1. Sn₃S₄Se₂, 2D sheet, biaxial in-plane strain ε = +0.75%: HSE06@PBE electron affinity (EA) 5.02 eV
2. GeBiSbTe₄, 2D sheet: GGA-PBEsol (remark: doubtful) electron affinity (EA) 4.78 eV